LiMgLaPd2 in I-4m2, -0.8% uniaxial strain along [100]
functional: HSE06
density of states within about 0.2 eV of the Fermi energy: 0.445 states/eV per atom

BaLaZn2Sn2 in P-3m1
functional: PBEsol
density of states within about 0.2 eV of the Fermi energy: 0.509 states/eV per atom
arithmetic mean of the Voigt and Reuss shear moduli: 32.41 GPa
VRH Young's modulus: 80.21 GPa
second-order elastic constant C11: 112.4 GPa
second-order elastic constant C12: 24.37 GPa
second-order elastic constant C13: 34.42 GPa

TaCu in Pnma, constrained to the TaIr lattice
functional: PBEsol
density of states within about 0.2 eV of the Fermi energy: 0.952 states/eV per atom

Ti2SeS in Imma, on the lattice of Zr2SeS
functional: BEEF-vdW
remark: doubtful
density of states within about 0.2 eV of the Fermi energy: 1.039 states/eV per atom

T′-lanthanum cuprate in I4/mmm, -2.25% (100) biaxial strain
functional: HSE06
density of states within about 0.2 eV of the Fermi energy: 0.086 states/eV per atom
ΔE vs. the undeformed cell: 10.07 meV atom⁻¹
mean in-plane stress σ_∥ (positive = tensile): -5.064 GPa

Pb4SiGe3 in Pmm2
functional: SOGGA
remark: doubtful: it relaxed to a cell whose proportions differ from the given one's by over 8%
density of states within about 0.2 eV of the Fermi energy: 0.439 states/eV per atom

KCu4P3 in R-3m
functional: HSE06
density of states within about 0.2 eV of the Fermi energy: 0.350 states/eV per atom

dicobalt silicide in P-62m, constrained to the Pd2Si lattice
functional: LDA
density of states within about 0.2 eV of the Fermi energy: 1.665 states/eV per atom
near-E_F spin polarization: -77.52 %
largest single-site spin moment (m_max): 1.303 μ_B

V3Al in P4/mmm
functional: PBEsol
density of states within about 0.2 eV of the Fermi energy: 0.731 states/eV per atom
Fermi-surface average of v_F: 2.890 10⁵ m/s
orientationally averaged unscreened plasma frequency: 3.794 eV
basal-plane Drude plasma energy ħω_p: 4.215 eV
c-axis Drude plasma frequency: 2.765 eV
product of resistivity and electron mean free path, averaged over directions: 11.69 10⁻¹⁶ Ω m²

NbVAl2 in I4/mmm
functional: HSE06
density of states within about 0.2 eV of the Fermi energy: 0.427 states/eV per atom
Fermi-surface average of v_F: 5.719 10⁵ m/s

W2SiGe in P2/m
functional: HSE06
density of states within about 0.2 eV of the Fermi energy: 0.505 states/eV per atom
Fermi-surface average of v_F: 7.912 10⁵ m/s
arithmetic mean of the Voigt and Reuss shear moduli: 76.95 GPa
VRH Young's modulus: 207.1 GPa
Poisson's ratio (Voigt–Reuss–Hill average): 0.345
polycrystalline longitudinal sound velocity: 4.987 km s⁻¹

TaPd2Pt in P4/mmm, constrained to the VPd2Pt lattice
functional: LDA
density of states within about 0.2 eV of the Fermi energy: 1.298 states/eV per atom
Fermi-surface average of v_F: 2.553 10⁵ m/s